## amorphous oxide with a metal composition of In:Ga:Zn = 1:3:6, Zn atom (neighbours O at 1.89, 1.95 and 2.00 Å; H at 1.67 Å; nearest metal Zn at 3.01 Å; 1.67 Å from the defect) at an O vacancy holding one H (charge 0; as H on metal; the missing O was bonded to 1 In, 2 Ga and 1 Zn; nearest metals Ga at 1.7 Å, Ga at 1.9 Å, Zn at 1.9 Å, In at 2.6 Å and Ga at 3.2 Å)
HSE06 on r²SCAN geometries results
remark: not checked against measurements; a learned potential made the glass; the isotropic part lacks core polarization; this form is never the stable one in HSE06
isotropic ⁶⁷Zn hyperfine coupling constant: 36.6 MHz
zinc-67 principal hyperfine parameter A of smallest magnitude: 31.4 MHz
⁶⁷Zn hyperfine coupling A_yy (intermediate-magnitude principal value): 34.7 MHz
largest-magnitude principal value of the ⁶⁷Zn hyperfine tensor: 43.6 MHz

## CH3CH(CH3)NCH adsorbed on the Ni (111) facet
rev-vdW-DF2 results
sum of net atomic Bader charges over the adsorbate: -0.40 e
ΔΦ_ads at an area of 0.85 nm² per adsorbate: -1.09 eV
largest harmonic frequency of the adsorbed species: 3019 1/cm

## hydroxylated monoclinic HfO2(-111), with 2.3 terminal OH and 2.3 bridging OH per nm², O atom (bonded to C; accepting an H bond from O; one of 2 alike) of intact adsorbed W(CO)6, coverage 0.76 per nm²
HSE06 ΔSCF on r²SCAN+rVV10 geometries results
remark: its lab check passed, but had no case like this; a bond of the surface opens
O 1s binding energy (referenced to the vacuum level of the adsorbate-free surface, calibrated to one measured line): 538.34 eV
O 1s binding energy shift relative to the substrate peak: 3.15 eV

## amorphous Ga-Zn oxide (Ga:Zn = 1:1), Zn atom (bonded to 5 O; 3.38 Å from the defect) at interstitial H (charge -1; as a hydroxyl; nearest metals Ga at 2.4 Å, Ga at 2.5 Å, Zn at 2.5 Å, Ga at 2.7 Å and Ga at 2.9 Å)
LAK on r²SCAN geometries results
remark: such values missed their lab check; a learned potential made the glass; metals trap two of the electrons, and in HSE06 such forms are almost never as stable as charge +1; includes a lasting rearrangement of the glass
QCC C_Q for Zn-67: -12.6 MHz

## non-crystalline Al2O3 on (11-20)-oriented ZnO, O atom (bonded to 3 Al at 1.79 to 2.09 Å and 1 Zn at 2.10 Å; 0.7 Å into the amorphous Al2O3 from the interface) in a stack
r²SCAN ΔSCF on HSE06 geometries results
remark: atoms' shifts narrowly missed their lab check; one small model of the interface; includes this model's interface dipole
ΔBE(O 1s) vs. the ZnO interior mean: 0.88 eV

## clean Cu(111), reaction EtSH → SEt* + H* (by S-H scission; EtSH = ethanethiol), in-plane cell area 0.88 nm², pressure of the gas 10 Pa
transition-state theory on optB88-vdW//r²SCAN+rVV10 results
remark: r2SCAN+rVV10 missed its lab check on sticking probabilities
Arrhenius activation energy E_a with the adsorbed state as initial state, T = 250 °C: 0.42 eV
log10 of the rate constant from the adsorbed state in s⁻¹ at 250 °C: 8.9
log10 of the reverse rate constant in s⁻¹ at 250 °C: 4.1
log10 of the reaction probability per impingement at T = 250 °C: -0.9

## surface reaction Al(CH3CH(CH2)CH3)I(ads) → AlI(ads) + CH3CH(CH2)CH3(ads) on aluminum-terminated Al3Ta(110)
harmonic transition-state theory on rev-vdW-DF2 results
remark: this method missed its lab check on barriers
log10 of the forward rate constant in s⁻¹ at 200 °C: 5.2
log10 of the forward rate constant in s⁻¹ at 300 °C: 6.5
log10 of the forward rate constant in s⁻¹ at 400 °C: 7.3

## Ge (Fd-3m), intrinsic-type stacking fault on the (111) plane, biaxially stretched by 2% in the plane
PBEsol on r²SCAN geometries results
remark: not checked against measurements
planar fault energy: 84.1 mJ/m²

## GaAs (F-43m), ordered substitutional alloy with Cd occupying 1/8 of the Ga sites, charge-neutral Ga7CdAs8 cell with F-43m symmetry, under [111] uniaxial tensile stress, remaining stresses zero
RPBE results
true tensile stress at 14.1% strain: 8.47 GPa
true tensile stress at 15% strain: 8.47 GPa
true tensile stress at 15.6% strain: 8.30 GPa
true tensile stress at 16.2% strain: 6.84 GPa
true tensile stress at 17.5% strain: 3.77 GPa

## surface reaction NbI5(ads) + SiCl3(ads) → NbI4(ads) + SiCl3I(ads) on Si-terminated NbSi2(10-12)
harmonic transition-state theory on RPBE//rev-vdW-DF2 results
remark: further bonds break past the saddle
200 °C forward rate constant per site at unit coverages, log10(k/s⁻¹): 4.5
300 °C forward rate constant per site at unit coverages, log10(k/s⁻¹): 5.9
400 °C forward rate constant per site at unit coverages, log10(k/s⁻¹): 6.9

## one excess Ni atom in hydrogenated a-SiN at 20 at.% H, averaged over the lowest-energy site in each cell
DD-PBE0 on r²SCAN geometries results
remark: not checked against measurements; the glass is a bond-switching model; the guest binds to a flaw of the glass in some cells; charge or spin leaves the guest in some cells
trap level E_t − E_v (2+/3+): 0.08 eV

## monoclinic Ga2O3, C substitutional on Ga, tetrahedrally coordinated Ga site, q = +1, C displaced from the site after relaxation, defect density 1e20 cm⁻³, without free-carrier scattering, orientation-averaged
HSE06 (partly with r²SCAN force constants) + T-matrix and Boltzmann transport results
remark: the same calculation in r2SCAN missed its lab check on dopants that give free carriers; the defect's scattering is probably a little low
lattice thermal conductivity at 300 K with a boundary scattering length of 20 nm: 4.76 W/(m·K)
lattice thermal conductivity at 300 K with a boundary scattering length of 100 nm: 7.24 W/(m·K)
lattice thermal conductivity at 300 K with a boundary scattering length of 1000 nm: 10.7 W/(m·K)

## CH2C(C)O adsorbed on the Mo (110) facet
RPBE//rev-vdW-DF2 results
remark: the same calculation in rev-vdW-DF2 missed its lab check
formation energy referenced to gas-phase CH4, H2O and H2: 3.50 eV

## Mg-doped monoclinic ZrO2 (P21/c) with Mg on 3.12% of cation sites and charge-compensating vacancies on 1.56% of O sites, on a (001) polar-phase template at -2% epitaxial strain, in its own energetically favored orientation, one Zr31MgO63 quasirandom configuration
r²SCAN+rVV10 results
beta angle of the monoclinic unit cell: 97.9 degrees
volume per cation: 34.03 Å^3
(σ_xx + σ_yy)/2 with z along the plane normal, tensile positive: -9.4 GPa

## isolated system of one neutral zirconium atom and one neutral indium atom, lowest state found, E_int/V_nn, with V_nn the nuclear repulsion energy
scalar-relativistic r²SCAN results
remark: not checked against measurements
screening function φ(0.3 Å): 0.122
screening function φ(0.35 Å): 0.0977
screening function φ(0.4 Å): 0.0771
screening function φ(0.45 Å): 0.0616
screening function φ(0.5 Å): 0.0503
screening function φ(0.6 Å): 0.0348

## FSG (SiOF) with 7 at.% F (modeled as Si36F8O68), reaction Si-F + H2 → Si-H + HF of one molecule with one Si-F bond, at one 1.58 Å bond picked as typical, with the attacked Si bonded to F at 1.58, O at 1.61, O at 1.61 and O at 1.61 Å, and the leaving F to 1 Si, before the molecule comes
r²SCAN+rVV10 results
remark: the glass is a bond-switching model
atoms-in-molecules (AIM) charge on the Si undergoing attack: 3.28 e
QTAIM charge of the leaving F atom: -0.84 e

## reaction Ir(EtCp)(cod)* → Ir(cyclo[CCH2CH2CHCHCH2CH2CH])(EtCp)* + H* on Ir(211), cod: 1,5-cyclooctadiene
rev-vdW-DF2 results
remark: this method puts whole depositions too far uphill
reaction energy for separately adsorbed reactants and products: -1.52 eV

## the aqueous cleavage of the Al-O bond of Al(OH)2(H2O)-OSi(OH)3 (a cluster model of a silicate of Al) by NH3, 3 further explicit waters, etchant at 1 mol/L, a path on which the metal first binds the new group
LC-ωPBE-D3(BJ)/SMD//B3LYP-D4 results
remark: this method missed its lab check; the change with temperature is unreliable; the metal has fewer neighbors than in many solids, so may react far more easily than its film; the metal may hold too few waters; ωB97M-V's barriers on metals are below measured ones; forms with a further bridge, which can be much lower, were left out
log10 of the Eyring rate constant per bond (s⁻¹) at 80 °C and 1 M etchant: 4.4

## Sr3Ag2 (R-3), r2SCAN structure
DFT (r2SCAN) results
ρ₀λ product along a (constant mean free path approximation): 34.7 ×10⁻¹⁶ Ω m²
resistivity–mean free path product for transport along c, constant-λ approximation: 25.2 ×10⁻¹⁶ Ω m²
ρλ product (constant mean free path, from the direction-averaged conductivity): 30.8 ×10⁻¹⁶ Ω m²

## isolated system of one neutral calcium atom and one neutral palladium atom, lowest state found, a positive value means Pd is the positive end of the dipole
scalar-relativistic r²SCAN results
permanent dipole moment (PDM) at R = 1.2 Å: -4.78 D
permanent dipole moment (PDM) at R = 1.3 Å: -4.96 D
permanent dipole moment (PDM) at R = 1.4 Å: -4.83 D
permanent dipole moment (PDM) at R = 1.5 Å: -4.60 D
permanent dipole moment (PDM) at R = 1.6 Å: -4.38 D
permanent dipole moment (PDM) at R = 1.8 Å: -4.15 D

## clean CoSi2(111) with the surface stacking sequence Si/Co/Si, F atom (in CF; bonded to C) of reacted CF2 (split into CF (on Co and Si) and F (on Si)), surface coverage 0.91 nm⁻²
RPBE ΔSCF on r²SCAN+rVV10 geometries results
remark: not checked against measurements; other products may be lower
F 1s CLS vs. C-bonded F in gas-phase CF2 (WF of the adsorbate-free surface added): -5.58 eV

## Rh5Ga2As (Pbam), r2SCAN structure, axes c < a < b
LAK + Boltzmann transport with a constant relaxation time results
remark: the same calculation in r2SCAN missed its lab check on Hall coefficients for a constant mean free path
ordinary low-field Hall coefficient R_H for B ∥ a at 295 K (negative for electrons): 1.71 ×10⁻¹⁰ m³/C
ordinary Hall coefficient R_0 at 295 K in a weak field parallel to b (negative for electron-like carriers): 2.77 ×10⁻¹⁰ m³/C
normal Hall coefficient at 295 K in a weak magnetic field parallel to c (negative for n-type conduction): 1.97 ×10⁻¹⁰ m³/C
directionally averaged low-field Hall coefficient R_0 at T = 295 K: 2.15 ×10⁻¹⁰ m³/C

## α-cristobalite SiO2(101) with a surface F concentration of 4.9 × 10¹⁴ atoms/cm², etch step (*O)SiF3 + HF(g) + HF(g) → *OH + HF(g) + SiF4(g) (HF breaking the last Si-O back bond, with a second HF as the proton's relay; once the site has reacted with 2 HF), 1.63 nm² supercell
r²SCAN+rVV10 results
TS imaginary frequency (lower bound): 737 1/cm

## the aqueous equilibrium [MoO(OH)3(H2O)] + HF ⇌ [MoOF(OH)2(H2O)2]
r²SCAN-D4/SMD//B3LYP-D4 with 12 explicit outer waters results
remark: not checked against measurements, and ωB97M-V/SMD's mean absolute error on binding constants is 1.8 log units
log K value for the reaction at 25 °C: 3.9

## atomic F adsorbed on Si-terminated C54-TiSi2(111) precovered with 8.8 Si per nm², 1.36 nm² cell
rev-vdW-DF2 results
shortest F–Si bond length between adsorbate and surface: 1.62 Å

## aqueous conversion of [B(C6H4O2)(OH)2]⁻ (tetrahedral, singlet, ligand bound by 2 phenolic O) to [B(C6H5O2)(OH)3]⁻ (tetrahedral, singlet, ligand bound by 1 phenolic O, protonated at phenolic O), balanced by liquid water; ligand, in any protonation state: catecholate
LC-ωPBE-D3(BJ)/SMD//B3LYP-D4 with no outer waters results
remark: not checked against measurements
standard Gibbs energy change (ΔG°, 25 °C): 34.4 kJ/mol

## rutile SnO2 (P42/mnm), Na on Sn's site, charge -3, no free-carrier scattering, 1e20 defects/cm³, averaged over directions
PBEsol (partly with r²SCAN force constants) + T-matrix and Boltzmann transport results
remark: the same calculation in r2SCAN missed its lab check on dopants that give free carriers; the defect's scattering is probably a little low; the change in the bonds probably reaches beyond the atoms calculated
lattice thermal conductivity at 300 K with a boundary scattering length of 20 nm: 8.47 W/(m·K)
lattice thermal conductivity at 300 K with a boundary scattering length of 100 nm: 14.3 W/(m·K)
lattice thermal conductivity at 300 K with a boundary scattering length of 1000 nm: 21.4 W/(m·K)

## P21/c monoclinic phase of ZrO2 with Lu dopants on 12.5% of cation sites and Ta co-dopants on 12.5%, zero pressure, one Zr24Lu4Ta4O64 SQS
r²SCAN+rVV10 results
beta angle of the monoclinic unit cell: 99.0 degrees
volume per cation: 34.88 Å^3

## NO on tetragonal WSi2(112) with Si termination
rev-vdW-DF2 results
remark: this method missed its lab check on binding energies; the surface itself rearranges
adsorption Gibbs free energy ΔG_ads(T, p) at T = 200 °C and p = 10 Pa, harmonic approximation: -1.38 eV
adsorption Gibbs free energy ΔG_ads(T, p) at T = 300 °C and p = 10 Pa, harmonic approximation: -1.12 eV
adsorption Gibbs free energy ΔG_ads(T, p) at T = 400 °C and p = 10 Pa, harmonic approximation: -0.86 eV

## La substitutional at the Pt site of freestanding single-layer 1T-PtSe2
r²SCAN+rVV10 + SOC results
remark: such values missed their lab check
trap level E_t − E_v (0/1+): -0.14 eV
trap depth E_c − E_t (0/1+): 1.54 eV
defect level ε(+1/0) with respect to the vacuum level: -5.89 eV
trap level E_t − E_v (1-/0): 0.75 eV
trap depth E_c − E_t (1-/0): 0.64 eV
defect level ε(0/-1) with respect to the vacuum level: -5.00 eV

## MoO2Cl2 adsorbed on the clean Co(0001) surface, coverage 1.19 per nm², reacted: split into MoO2Cl (on Co) and Cl (on Co), 1 Mo-Cl bond opened
rev-vdW-DF2 results
remark: the same calculation in r2SCAN+rVV10 missed its lab check; other products may be lower
reaction energy for chemisorption from the gas, with reaction at the surface (negative = exothermic): -2.62 eV

## gas-phase reaction HfCpCl3 + Si(CH3)(OSiH3)3 → Hf(CH3)CpCl2 + SiCl(OSiH3)3, second reactant: a molecular model of a methyl; surface modeled: a low-k organosilicate
ωB97X-D3(BJ) results
remark: another of the model's groups binds in the highest saddle, which may lie too low
Δ‡S at 298 K and 1 bar (singlet PES, referenced to separated reactants): -251.7 J/(mol K)
ZPE contribution to ΔH‡ relative to the separated reactants on the singlet surface: 7.4 kJ/mol